Relaxed structures from a DFT study of one H2O molecule in amorphous GeO2

They can include metastable forms, forms that only their symmetry keeps from distorting, and reference structures, such as a clean host or a free molecule. Many lattices were held, and may come from another functional. Learned potentials proposed many of the starting structures, and made any amorphous part.

A cell of the film with one added H2O (36 Ge, 2 H and 73 O atoms), relaxed in r2SCAN+rVV10:
111
Lattice="11.8669 0.0564 -0.0506 0.0564 12.0589 -0.1648 -0.0507 -0.1647 12.2293" pbc="T T T"
Ge 1.848 4.688 -0.006
O 1.737 0.7 0.069
Ge 8.544 6.599 0.052
Ge 7.942 3.387 0.22
Ge 11.682 7.16 0.225
O 7.695 5.103 0.342
O 4.915 7.118 0.523
O 10.154 6.392 0.672
Ge 6.052 8.424 0.786
O 0.961 5.878 0.9
O 7.692 7.843 0.971
O 2.394 3.475 1.138
Ge 11.447 9.754 1.357
O 3.599 11.276 1.394
Ge 1.961 -0.005 1.651
O 7.607 2.717 1.798
O 0.679 10.975 1.818
O 11.875 8.066 1.978
O 5.618 9.305 2.238
O 9.973 10.167 2.154
Ge 4.225 10.259 2.684
Ge 2.602 2.886 2.751
O 1.972 1.239 2.89
O 9.146 0.606 3.038
O 4.349 2.887 3.007
O 2.766 9.358 3.046
Ge 8.112 1.983 3.286
Ge 11.25 7.374 3.557
Ge 9.582 11.123 3.575
O 11.759 5.728 3.703
O 2.441 6.682 3.651
O 9.517 7.575 3.685
O 4.774 11.27 3.988
O 6.644 1.454 4.09
O 1.829 3.736 4.075
Ge 2.115 8.292 4.25
O 8.237 10.197 4.236
O 8.98 3.104 4.329
Ge 5.232 2.423 4.438
Ge 1.531 5.402 4.493
O 0.368 8.488 4.529
O 10.819 11.182 4.831
Ge 8.696 8.616 4.867
O 5.737 3.947 5.207
H 4.313 4.817 5.285
O 7.191 7.95 5.442
Ge 4.082 11.897 5.468
O 4.189 1.585 5.575
O 3.539 5.345 5.594
H 3.853 6.266 5.592
O 2.828 8.527 5.838
O 2.465 11.318 5.787
Ge 9.239 2.899 6.049
O 1.037 5.912 6.101
O 9.911 8.771 6.131
Ge 10.822 10.265 6.362
O 10.386 4.136 6.487
O 9.894 1.392 6.666
Ge 6.56 4.144 6.782
O 7.608 5.554 6.82
Ge 2.226 9.881 6.816
O 4.957 11.233 6.807
O 7.691 2.834 6.92
Ge 6.966 7.186 7.004
O 0.521 9.987 7.108
O 7.454 -0.047 7.222
O 5.219 6.957 7.201
O 10.05 11.034 7.742
Ge 9.019 0.407 7.842
Ge 1.368 6.151 7.788
O 5.356 4.217 8.043
Ge 6.075 11.732 8.018
Ge 11.11 4.055 8.085
O 0.611 2.886 8.24
O 7.749 8.118 8.236
O 3.198 9.801 8.259
O 2.866 5.495 8.423
Ge 4.585 5.771 8.374
O 1.283 7.794 8.373
O 11.758 5.61 8.474
O 10.454 8.42 9.01
O 6.171 10.344 9.074
O 5.583 1.071 9.168
O 9.866 3.638 9.26
O 8.744 1.049 9.464
Ge 8.835 8.213 9.607
O 2.368 1.31 9.735
Ge 0.187 8.202 9.74
Ge 0.941 2.301 9.872
O 5.167 6.371 9.918
Ge 2.733 9.582 9.933
O 0.993 9.722 10.175
O 11.409 1.374 10.262
Ge 9.853 2.175 10.251
O 8.56 6.76 10.556
O 8.466 9.642 10.57
Ge 6.858 10.327 10.681
O 3.596 10.916 10.677
O 0.321 6.817 10.82
O 3.082 8.105 10.812
Ge 5.937 1.239 10.892
O 0.9 3.653 10.992
Ge 3.012 0.489 11.149
O 6.741 2.742 11.219
Ge 4.039 6.699 11.226
O 3.186 5.196 11.41
O 6.868 -0.119 11.539
O 5.816 9.272 11.602
O 4.404 1.36 11.743
O 9.447 2.618 11.895
O 11.185 8.799 12.047

A cell of the film with one added H2O (36 Ge, 2 H and 73 O atoms), relaxed in r2SCAN+rVV10:
111
Lattice="12.3282 -0.2045 -0.2751 -0.2056 11.8077 -0.1257 -0.2774 -0.1251 11.403" pbc="T T T"
O 7.572 10.125 0.008
O 10.738 0.084 0.071
O 0.961 1.562 0.243
O 3.47 6.523 0.212
O 7.407 1.311 0.414
O 5.736 8.056 0.388
Ge 7.418 8.467 0.626
Ge 10.075 4.528 0.695
O 11.214 3.21 0.778
O 0.707 10.677 0.861
O 4.62 2.83 1.04
Ge 1.325 9.066 0.96
O 0.822 5.707 1.132
Ge 4.205 7.797 1.198
O 8.553 3.881 1.299
O 3.053 9.141 1.318
Ge 0.255 2.465 1.588
O 10.496 5.971 1.651
Ge 10.482 0.25 1.823
Ge 8.02 2.263 1.753
O 0.328 8.28 2.216
O 10.268 10.39 2.222
Ge -0.158 6.6 2.287
O 7.973 8.306 2.253
O 11.941 1.045 2.421
O 1.537 3.295 2.379
O 9.19 1.202 2.493
O 4.814 0.29 2.558
Ge 5.054 2.046 2.551
O 6.731 2.444 2.912
O 4.693 7.545 2.865
O 3.047 5.479 2.95
Ge 1.648 4.621 3.525
Ge 8.933 7.888 3.649
O 5.959 9.911 3.75
Ge 11.056 9.987 3.734
O 4.12 2.792 3.822
O 5.774 5.056 3.794
O 0.31 5.756 3.774
O 10.646 8.249 3.814
Ge 4.376 6.148 3.871
Ge 4.736 11.152 3.91
O 8.629 6.184 3.957
O 0.456 10.293 4.05
O 3.255 10.313 4.334
O 2.005 0.939 4.523
Ge 7.12 5.721 4.714
O 10.3 11.205 4.764
O 8.308 8.925 4.942
Ge 1.766 11.069 4.89
Ge 2.883 2.379 4.991
O 1.873 3.808 5.071
O 6.19 7.21 5.123
Ge 6.567 8.953 5.089
O 5.51 0.474 5.258
O 3.599 6.458 5.448
H 2.199 7.535 5.618
H 0.628 7.662 5.835
O 1.462 8.159 5.834
O 7.614 4.633 5.982
Ge 10.769 -0.165 6.555
O 3.579 2.127 6.577
O 5.932 9.628 6.572
O 1.681 10.82 6.625
O -0.055 0.979 6.833
Ge 5.07 1.205 6.777
O 4.955 4.486 6.893
Ge 4.204 6.062 7.079
O 9.529 0.918 7.201
O 6.487 2.185 7.179
Ge 6.571 3.947 7.239
O 10.53 10.073 7.218
O 3.413 8.461 7.333
Ge 1.903 9.341 7.587
O 1.17 3.427 7.811
O 9.865 3.796 7.813
Ge 5.075 8.747 7.837
O 5.472 7.025 7.859
O 4.581 0.012 7.961
O 2.808 5.769 8.075
Ge 0.577 1.828 8.236
O 0.379 8.648 8.157
O 9.135 6.584 8.324
Ge 9.916 2.137 8.416
Ge 11.466 9.466 8.575
O 7.274 4.5 8.748
O 7.912 9.128 8.721
Ge 2.18 4.355 8.898
Ge 8.985 4.913 8.861
O 1.971 1.152 8.986
Ge 3.25 -0.028 9.138
O 11.521 1.818 9.059
O 2.427 10.165 9.12
O 7.251 -0.005 9.238
O 5.269 9.573 9.36
Ge 8.917 7.892 9.471
O -0.252 11.158 9.567
O 8.764 2.245 9.747
Ge 6.891 10.183 9.705
O 5.791 2.507 9.83
O 10.497 8.62 9.764
O 3.329 3.55 9.943
O 1.042 5.159 9.964
Ge 7.209 1.513 10.102
O 9.694 4.979 10.459
O 3.925 0.589 10.647
Ge 4.277 2.317 10.74
O 0.871 7.912 10.935
O 8.15 7.349 10.964
Ge 1.478 6.269 11.214
Ge -0.151 -0.087 11.339

A cell of the film with one added H2O (36 Ge, 2 H and 73 O atoms), relaxed in r2SCAN+rVV10:
111
Lattice="12.3282 -0.2045 -0.2751 -0.2056 11.8077 -0.1257 -0.2774 -0.1251 11.403" pbc="T T T"
O 7.566 10.093 -0.041
O 10.756 0.037 0.074
O 0.959 1.544 0.236
O 3.506 6.504 0.152
O 5.755 7.983 0.344
O 7.283 1.392 0.401
Ge 7.431 8.44 0.581
O 11.27 3.233 0.71
Ge 10.09 4.512 0.686
O 0.762 10.682 0.855
Ge 1.351 9.064 0.96
O 0.865 5.74 1.117
O 4.6 2.965 1.17
Ge 4.232 7.773 1.189
O 8.604 3.842 1.346
O 3.08 9.103 1.334
Ge 0.267 2.461 1.575
O 10.512 5.984 1.594
Ge 10.513 0.208 1.826
Ge 8.014 2.233 1.757
O 0.333 8.287 2.2
O 7.996 8.326 2.206
O 10.396 10.352 2.223
Ge -0.148 6.6 2.275
O 9.139 1.079 2.429
O 11.918 1.083 2.431
O 1.552 3.277 2.376
O 4.802 0.312 2.595
Ge 5.062 2.068 2.594
O 4.748 7.48 2.831
O 3.05 5.448 2.914
O 6.76 2.405 2.953
Ge 1.648 4.609 3.52
Ge 8.922 7.873 3.615
O 0.281 5.705 3.733
O 5.923 9.898 3.728
O 5.776 5.015 3.794
O 10.633 8.204 3.795
Ge 11.079 9.93 3.781
O 4.156 2.761 3.918
Ge 4.371 6.104 3.853
O 8.606 6.167 3.901
Ge 4.717 11.153 3.932
O 0.468 10.142 4.309
O 3.232 10.313 4.347
O 1.957 0.923 4.539
Ge 7.115 5.715 4.693
O 10.285 11.179 4.75
O 8.291 8.919 4.9
Ge 2.855 2.356 5.011
Ge 1.779 11.074 4.976
O 1.865 3.799 5.068
O 6.192 7.198 5.111
Ge 6.55 8.939 5.057
O 5.489 0.403 5.338
O 3.597 6.425 5.407
O 7.606 4.674 6.002
Ge 10.753 -0.197 6.544
O 5.908 9.601 6.545
O 3.532 2.081 6.605
O 1.777 10.927 6.725
O -0.077 0.953 6.835
Ge 5.058 1.218 6.816
O 4.916 4.424 6.937
Ge 4.145 5.997 7.015
O 6.518 2.186 7.093
O 9.504 0.86 7.211
Ge 6.559 3.938 7.219
O 10.538 10.021 7.18
O 3.304 8.592 7.35
O 1.112 3.425 7.769
O 9.772 3.742 7.783
O 5.362 7.003 7.821
Ge 5.011 8.727 7.781
Ge 2.023 9.642 7.903
O 2.769 5.774 8.049
O 4.611 0.107 8.096
O 0.526 8.766 8.149
Ge 0.549 1.826 8.23
O 9.129 6.542 8.281
Ge 9.881 2.093 8.414
Ge 11.48 9.438 8.536
O 7.218 4.541 8.75
O 7.986 9.123 8.677
Ge 8.959 4.886 8.846
Ge 2.109 4.368 8.852
O 1.888 1.127 9.032
O 11.492 1.816 9.05
O 7.287 -0.043 9.225
Ge 3.346 0.236 9.343
O 5.303 9.499 9.317
Ge 8.947 7.856 9.424
O 2.57 10.384 9.402
Ge 6.912 10.134 9.647
O -0.281 11.131 9.556
O 5.805 2.459 9.667
O 10.56 8.514 9.703
O 8.749 2.212 9.761
O 3.188 3.494 9.894
O 0.987 5.202 9.918
Ge 7.187 1.474 10.079
H 5.917 4.776 10.19
O 9.645 4.95 10.448
O 3.978 0.917 10.802
Ge 4.441 2.678 10.822
O 8.15 7.321 10.907
O 0.939 7.94 10.908
O 5.361 4.608 10.979
H 4.677 5.307 11.063
Ge 1.484 6.276 11.173
Ge -0.135 -0.107 11.327

A cell of the film with one added H2O (36 Ge, 2 H and 73 O atoms), relaxed in r2SCAN+rVV10:
111
Lattice="12.3282 -0.2045 -0.2751 -0.2056 11.8077 -0.1257 -0.2774 -0.1251 11.403" pbc="T T T"
O 7.541 10.086 -0.007
O 10.729 0.002 0.074
O 0.923 1.54 0.234
O 3.438 6.483 0.219
O 5.715 7.997 0.354
O 7.409 1.426 0.561
Ge 10.077 4.54 0.59
Ge 7.396 8.418 0.569
O 11.178 3.195 0.748
O 0.738 10.666 0.861
O 8.514 3.88 1.038
Ge 1.325 9.044 0.951
O 4.687 2.981 1.113
O 0.753 5.709 1.113
Ge 4.192 7.759 1.188
O 3.052 9.112 1.311
Ge 0.211 2.451 1.572
O 10.443 5.963 1.613
Ge 10.478 0.166 1.832
Ge 8.151 2.364 1.913
Ge 12.115 6.392 2.009
O 7.967 8.228 2.19
O 0.311 8.271 2.203
O 10.391 10.303 2.221
O 11.898 1.041 2.414
O 1.497 3.28 2.363
O 9.108 0.992 2.489
O 4.864 0.354 2.565
Ge 5.127 2.112 2.582
O 2.957 5.481 2.938
O 4.682 7.506 2.852
O 6.783 2.514 3.009
O 9.323 3.413 3.491
Ge 1.571 4.602 3.522
H 9.225 4.385 3.583
Ge 8.919 7.836 3.594
O 0.201 5.692 3.746
O 5.959 9.922 3.703
O 4.115 2.779 3.845
O 5.703 5.046 3.789
O 10.634 8.156 3.786
Ge 11.102 9.887 3.765
Ge 4.29 6.127 3.86
O 8.566 6.126 3.922
Ge 4.759 11.186 3.897
O 0.497 10.097 4.285
O 3.276 10.344 4.323
H 9.229 3.027 4.377
O 1.944 0.909 4.506
Ge 7.037 5.719 4.707
O 10.346 11.157 4.744
O 8.302 8.895 4.872
Ge 1.796 11.061 4.939
Ge 2.841 2.351 4.96
Ge 6.561 8.957 5.038
O 1.819 3.769 5.053
O 6.178 7.223 5.123
O 5.537 0.44 5.302
O 3.571 6.424 5.441
O 7.564 4.624 5.959
Ge 10.791 -0.189 6.536
O 3.532 2.074 6.549
O 5.918 9.628 6.523
O 1.784 10.887 6.69
O -0.027 0.949 6.843
Ge 5.06 1.227 6.782
O 4.918 4.451 6.952
Ge 4.148 6.026 7.051
O 9.544 0.907 7.154
O 6.484 2.198 7.165
O 10.532 10.048 7.198
Ge 6.553 3.954 7.263
O 3.33 8.562 7.313
O 9.821 3.761 7.74
O 1.195 3.418 7.807
O 5.394 7.031 7.814
Ge 5.036 8.751 7.771
Ge 2.001 9.564 7.836
O 4.607 0.095 8.046
O 2.78 5.789 8.096
O 0.487 8.731 8.108
Ge 0.582 1.831 8.24
O 9.111 6.597 8.234
Ge 9.898 2.117 8.397
Ge 11.478 9.438 8.54
O 7.29 4.536 8.74
O 7.968 9.195 8.698
Ge 9.008 4.927 8.796
Ge 2.185 4.358 8.906
O 11.508 1.815 9.035
O 1.944 1.171 9.063
O 7.244 0.047 9.349
Ge 3.326 0.137 9.265
O 5.293 9.559 9.297
O 2.528 10.311 9.341
Ge 8.917 7.892 9.404
O -0.25 11.12 9.562
O 10.538 8.534 9.7
Ge 6.894 10.197 9.688
O 8.801 2.251 9.762
O 5.876 2.576 9.881
O 3.386 3.59 9.922
O 1.023 5.111 9.982
Ge 7.261 1.554 10.255
O 9.802 5.02 10.356
O 3.981 0.743 10.764
Ge 4.379 2.466 10.816
O 8.131 7.327 10.881
O 0.88 7.903 10.912
Ge 1.447 6.245 11.214
Ge -0.158 -0.123 11.337

A cell of the film with one added H2O (36 Ge, 2 H and 73 O atoms), relaxed in r2SCAN+rVV10:
111
Lattice="12.3282 -0.2045 -0.2751 -0.2056 11.8077 -0.1257 -0.2774 -0.1251 11.403" pbc="T T T"
O 7.696 9.875 -0.101
O 10.73 0.119 0.102
O 0.966 1.546 0.223
O 3.466 6.562 0.193
O 5.609 8.422 0.395
O 7.452 1.233 0.472
Ge 10.127 4.491 0.631
Ge 7.357 8.211 0.583
O 11.23 3.17 0.834
O 0.674 10.679 0.844
H 7.457 5.405 0.975
Ge 1.247 9.056 0.966
O 4.711 2.968 1.112
O 0.807 5.734 1.138
O 6.837 6.148 1.124
O 8.557 3.863 1.191
Ge 4.165 7.859 1.184
O 2.944 9.116 1.426
Ge 0.304 2.443 1.592
O 10.46 5.949 1.589
Ge 8.065 2.244 1.763
Ge 10.538 0.249 1.867
H 6.401 5.953 1.978
Ge 12.117 6.39 2.014
O 8.11 8.445 2.146
O 0.209 8.291 2.195
O 10.384 10.383 2.228
O 12.011 1.034 2.444
O 1.587 3.3 2.355
O 9.269 1.247 2.533
O 4.825 0.364 2.595
Ge 5.099 2.113 2.605
O 4.755 7.497 2.803
O 6.795 2.484 2.936
O 3.016 5.495 2.927
Ge 1.623 4.63 3.515
Ge 8.903 7.909 3.591
O 5.797 5.109 3.69
O 0.238 5.699 3.743
O 5.943 9.931 3.713
O 10.617 8.218 3.826
Ge 11.098 9.93 3.761
O 4.16 2.828 3.891
Ge 4.344 6.154 3.854
O 8.57 6.199 3.882
Ge 4.746 11.187 3.926
O 0.499 10.15 4.244
O 3.274 10.345 4.375
O 1.996 0.933 4.524
Ge 7.101 5.742 4.711
O 10.344 11.203 4.736
O 8.273 8.924 4.907
Ge 2.866 2.384 4.994
Ge 1.789 11.081 4.954
O 1.843 3.8 5.055
O 6.162 7.216 5.114
Ge 6.535 8.96 5.052
O 5.525 0.477 5.304
O 3.585 6.405 5.421
O 7.577 4.636 5.964
Ge 10.78 -0.185 6.535
O 5.83 9.634 6.502
O 3.542 2.102 6.586
O 1.734 10.884 6.703
O -0.047 0.969 6.849
Ge 5.061 1.232 6.805
O 4.938 4.441 6.916
Ge 4.152 6.004 7.036
O 9.523 0.86 7.199
O 6.487 2.192 7.211
O 10.533 10.034 7.162
Ge 6.572 3.953 7.257
O 3.275 8.542 7.313
O 9.809 3.725 7.749
O 1.186 3.419 7.824
O 5.375 7.027 7.799
Ge 4.984 8.74 7.761
Ge 1.957 9.553 7.841
O 4.589 0.096 8.056
O 2.783 5.763 8.077
O 0.449 8.721 8.138
O 9.199 6.544 8.244
Ge 0.568 1.833 8.251
Ge 9.892 2.09 8.406
Ge 11.432 9.439 8.541
O 7.874 9.059 8.593
O 7.287 4.532 8.747
Ge 9.014 4.893 8.808
Ge 2.19 4.35 8.916
O 1.936 1.175 9.067
O 11.504 1.818 9.059
O 7.233 -0.085 9.284
Ge 3.302 0.12 9.269
O 5.235 9.544 9.283
O 2.489 10.304 9.343
Ge 8.879 7.848 9.381
O -0.307 11.139 9.548
O 10.464 8.574 9.706
Ge 6.881 10.063 9.677
O 8.769 2.181 9.756
O 5.89 2.525 9.917
O 3.415 3.588 9.915
O 1.053 5.118 10.005
Ge 7.238 1.423 10.153
O 9.793 4.883 10.378
O 3.956 0.721 10.774
Ge 4.367 2.437 10.816
O 8.078 7.177 10.8
O 0.855 7.916 10.921
Ge 1.473 6.275 11.219
Ge -0.182 -0.087 11.318

A cell of the film with one added H2O (36 Ge, 2 H and 73 O atoms), relaxed in r2SCAN+rVV10:
111
Lattice="12.3282 -0.2045 -0.2751 -0.2056 11.8077 -0.1257 -0.2774 -0.1251 11.403" pbc="T T T"
O 7.498 10.095 -0.092
O 10.751 0.042 0.105
O 0.956 1.549 0.275
O 5.679 7.986 0.344
O 7.383 1.301 0.445
O 3.413 6.383 0.447
Ge 7.37 8.44 0.521
Ge 10.074 4.527 0.693
O 11.2 3.198 0.799
O 0.731 10.68 0.944
Ge 1.325 9.058 1.04
O 4.682 2.966 1.113
O 0.741 5.704 1.108
O 8.554 3.86 1.292
Ge 4.187 7.743 1.26
O 3.074 9.125 1.323
Ge 0.248 2.465 1.614
O 10.455 5.997 1.629
Ge 8.031 2.246 1.775
Ge 10.5 0.222 1.86
Ge 12.135 6.384 2.029
O 7.972 8.301 2.132
O 0.367 8.255 2.305
O 10.328 10.364 2.259
O 1.529 3.286 2.416
O 11.94 1.046 2.453
O 9.184 1.158 2.504
O 4.787 0.351 2.573
Ge 5.072 2.102 2.599
O 4.728 7.508 2.9
O 6.763 2.433 2.96
O 2.995 5.459 2.972
Ge 8.917 7.867 3.536
Ge 1.598 4.618 3.568
O 5.905 9.914 3.683
O 5.77 5.026 3.764
O 0.214 5.685 3.766
O 8.6 6.167 3.845
O 10.626 8.198 3.768
Ge 11.059 9.929 3.793
O 4.122 2.806 3.882
Ge 4.351 6.091 3.866
Ge 4.716 11.18 3.906
O 0.458 10.175 4.257
O 3.226 10.37 4.352
O 1.942 0.958 4.542
Ge 7.123 5.711 4.659
O 8.295 8.945 4.799
O 10.302 11.18 4.789
Ge 2.848 2.384 5.009
Ge 6.559 8.942 4.996
Ge 1.752 11.105 4.961
O 1.839 3.805 5.111
O 6.231 7.196 5.124
O 5.526 0.459 5.278
O 3.611 6.423 5.422
O 7.648 4.628 5.924
O 5.967 9.618 6.496
Ge 10.779 -0.181 6.577
O 3.562 2.103 6.585
O 1.667 10.926 6.711
Ge 5.093 1.243 6.77
O -0.071 1.004 6.858
O 4.994 4.433 6.879
Ge 4.184 5.976 7.01
O 3.337 8.729 7.037
O 9.522 0.865 7.249
O 6.529 2.187 7.173
Ge 6.631 3.949 7.199
O 10.596 10.048 7.224
Ge 4.983 8.765 7.682
O 1.144 3.435 7.846
O 9.868 3.751 7.812
O 5.348 7.047 7.802
Ge 2.004 9.562 7.786
O 4.617 0.103 8.019
O 2.788 5.712 7.99
O 0.522 8.709 8.151
Ge 0.558 1.842 8.268
O 9.176 6.567 8.27
Ge 9.907 2.102 8.447
O 8.026 9.189 8.642
Ge 11.523 9.435 8.578
O 7.302 4.529 8.709
Ge 9.019 4.907 8.843
Ge 2.169 4.374 8.909
O 1.946 1.196 9.061
O 11.508 1.781 9.101
O 7.24 0.032 9.221
Ge 3.326 0.161 9.221
O 5.312 9.564 9.207
O 2.554 10.327 9.286
Ge 8.946 7.89 9.395
Ge 6.917 10.182 9.585
O -0.202 11.105 9.622
O 3.323 7.851 9.711
O 10.552 8.545 9.728
O 8.774 2.24 9.79
O 5.848 2.591 9.875
O 3.367 3.618 9.945
H 4.152 7.399 9.934
O 1.055 5.204 9.969
Ge 7.213 1.519 10.137
H 3.415 8.754 10.064
O 9.7 4.973 10.451
O 3.98 0.738 10.736
Ge 4.347 2.465 10.813
O 8.085 7.334 10.832
O 0.83 7.926 11.011
Ge 1.472 6.286 11.249
Ge -0.134 -0.114 11.386

A cell of the film with one added H2O (36 Ge, 2 H and 73 O atoms), relaxed in r2SCAN+rVV10:
111
Lattice="12.3282 -0.2045 -0.2751 -0.2056 11.8077 -0.1257 -0.2774 -0.1251 11.403" pbc="T T T"
O 7.502 9.936 -0.085
O 3.482 6.659 0.04
O 10.767 -0.008 0.07
O 0.977 1.505 0.208
O 4.454 9.664 0.254
O 7.359 1.149 0.399
O 5.871 7.586 0.401
H 3.804 10.371 0.41
Ge 10.039 4.388 0.608
Ge 7.453 8.265 0.559
O 11.224 3.117 0.696
O 0.818 10.673 0.86
Ge 1.135 8.973 1.047
O 4.652 2.893 1.052
O 0.836 5.776 1.101
Ge 4.212 7.885 1.125
O 8.519 3.708 1.173
Ge 0.274 2.42 1.548
O 10.411 5.798 1.602
Ge 8.013 2.113 1.715
Ge 10.539 0.163 1.83
O 2.687 8.693 1.788
Ge 12.05 6.327 1.957
O -0.136 8.27 2.067
O 8.146 8.364 2.146
O 10.406 10.305 2.21
O 1.546 3.288 2.312
O 11.968 1.02 2.408
O 4.742 0.284 2.53
O 9.193 1.069 2.46
Ge 5.051 2.04 2.538
O 3.055 5.453 2.827
O 4.782 7.558 2.782
O 6.748 2.332 2.897
Ge 1.647 4.639 3.446
Ge 8.923 7.871 3.621
O 5.748 5.039 3.713
O 0.264 5.707 3.697
Ge 4.362 6.166 3.748
O 5.958 9.925 3.679
Ge 11.121 9.866 3.747
O 4.123 2.753 3.823
O 8.584 6.166 3.881
O 10.624 8.174 3.914
Ge 4.747 11.164 3.893
O 0.533 10.086 4.159
O 3.297 10.334 4.415
O 1.94 0.901 4.473
Ge 7.081 5.704 4.639
O 10.39 11.161 4.709
Ge 2.823 2.353 4.927
O 8.273 8.93 4.888
Ge 1.776 11.053 4.908
O 1.847 3.798 4.991
Ge 6.535 8.933 5.011
O 6.176 7.198 5.074
O 5.562 0.473 5.23
O 3.582 6.39 5.327
O 7.572 4.633 5.926
Ge 10.789 -0.209 6.506
O 3.513 2.047 6.512
O 5.87 9.6 6.496
Ge 5.063 1.229 6.717
O 1.675 10.857 6.66
O -0.065 0.987 6.805
O 4.908 4.384 6.868
Ge 4.127 5.952 6.931
O 9.507 0.81 7.166
O 6.484 2.175 7.153
Ge 6.557 3.94 7.194
O 3.282 8.524 7.229
O 10.566 10.026 7.165
O 9.781 3.675 7.725
O 5.352 6.963 7.73
Ge 4.982 8.671 7.692
O 1.142 3.441 7.804
Ge 1.963 9.52 7.773
O 4.593 0.074 7.961
O 2.764 5.749 7.987
O 0.475 8.671 8.096
Ge 0.534 1.851 8.21
O 9.201 6.496 8.234
Ge 9.865 2.039 8.378
Ge 11.487 9.414 8.521
O 7.939 9.021 8.62
O 7.254 4.501 8.7
Ge 8.982 4.839 8.785
Ge 2.162 4.376 8.88
O 1.908 1.166 8.995
O 11.476 1.769 9.032
Ge 3.28 0.13 9.137
O 7.197 -0.115 9.201
O 5.27 9.437 9.256
O 2.551 10.284 9.253
Ge 8.959 7.795 9.382
Ge 6.914 10.048 9.614
O -0.219 11.08 9.554
O 8.738 2.119 9.728
O 10.527 8.54 9.68
O 5.837 2.481 9.836
O 3.362 3.551 9.865
O 1.048 5.18 9.96
Ge 7.188 1.392 10.095
O 9.714 4.836 10.369
O 3.926 0.672 10.677
H 4.452 9.503 10.699
Ge 4.323 2.402 10.753
O 8.252 7.229 10.883
O 0.83 7.974 10.902
Ge 1.481 6.34 11.173
Ge -0.33 11.654 11.201

A cell of the film (36 Ge and 72 O atoms), relaxed in r2SCAN+rVV10:
108
Lattice="12.3282 -0.2045 -0.2751 -0.2056 11.8077 -0.1257 -0.2774 -0.1251 11.403" pbc="T T T"
O 7.525 10.126 -0.053
O 10.758 0.058 0.082
O 0.964 1.56 0.228
O 3.461 6.517 0.196
O 7.394 1.309 0.433
O 5.723 8.045 0.365
Ge 7.401 8.475 0.582
O 11.236 3.222 0.732
Ge 10.078 4.526 0.684
O 0.752 10.693 0.866
Ge 1.333 9.067 0.961
O 4.7 2.945 1.121
O 0.804 5.736 1.122
Ge 4.203 7.777 1.193
O 8.584 3.845 1.325
O 3.056 9.124 1.338
Ge 0.264 2.477 1.569
O 10.48 5.988 1.618
Ge 10.529 0.219 1.84
Ge 8.048 2.228 1.777
Ge 12.149 6.407 2.015
O 0.312 8.296 2.205
O 8.001 8.364 2.197
O 10.405 10.358 2.223
O 11.955 1.075 2.423
O 1.552 3.299 2.36
O 9.195 1.123 2.492
O 4.814 0.326 2.583
Ge 5.091 2.079 2.604
O 4.713 7.512 2.848
O 3.026 5.466 2.925
O 6.783 2.411 2.967
Ge 1.628 4.622 3.521
Ge 8.917 7.874 3.6
O 5.757 5.024 3.745
O 0.26 5.714 3.747
O 5.948 9.908 3.707
O 10.629 8.2 3.794
Ge 11.097 9.921 3.771
O 4.136 2.78 3.883
Ge 4.357 6.121 3.854
O 8.593 6.165 3.867
Ge 4.742 11.158 3.916
O 0.489 10.122 4.295
O 3.263 10.323 4.359
O 1.965 0.914 4.522
Ge 7.104 5.694 4.654
O 10.331 11.185 4.745
O 8.287 8.902 4.902
Ge 2.848 2.359 4.991
Ge 6.544 8.923 5.035
Ge 1.791 11.068 4.961
O 1.839 3.784 5.059
O 6.187 7.18 5.089
O 5.523 0.437 5.3
O 3.589 6.407 5.417
O 7.6 4.616 5.933
Ge 10.774 -0.169 6.537
O 5.866 9.598 6.503
O 3.533 2.069 6.579
O 1.77 10.891 6.712
O -0.035 0.955 6.848
Ge 5.062 1.213 6.79
O 4.934 4.422 6.898
Ge 4.158 5.988 7.023
O 9.533 0.917 7.172
O 6.488 2.179 7.183
Ge 6.575 3.942 7.208
O 10.511 10.071 7.207
O 3.285 8.535 7.312
O 1.18 3.417 7.822
O 9.856 3.782 7.802
O 5.381 7.011 7.795
Ge 4.992 8.722 7.754
Ge 1.97 9.551 7.84
O 4.599 0.077 8.046
O 2.801 5.754 8.079
O 0.45 8.733 8.11
Ge 0.574 1.827 8.25
O 9.127 6.58 8.289
Ge 9.903 2.124 8.406
Ge 11.456 9.458 8.546
O 7.27 4.514 8.71
O 7.935 9.157 8.673
Ge 8.981 4.914 8.838
Ge 2.171 4.359 8.917
O 1.948 1.174 9.06
O 11.505 1.801 9.054
O 7.2 0.007 9.23
Ge 3.311 0.116 9.257
O 5.254 9.531 9.28
O 2.51 10.295 9.343
Ge 8.906 7.895 9.425
Ge 6.858 10.171 9.64
O -0.243 11.131 9.564
O 8.763 2.221 9.746
O 10.512 8.573 9.718
O 5.828 2.572 9.869
O 3.325 3.591 9.991
O 1.018 5.167 9.962
Ge 7.205 1.511 10.121
O 9.656 4.975 10.45
O 3.967 0.716 10.762
Ge 4.338 2.443 10.823
O 8.129 7.359 10.914
O 0.891 7.936 10.916
Ge 1.467 6.278 11.206
Ge -0.135 -0.096 11.334
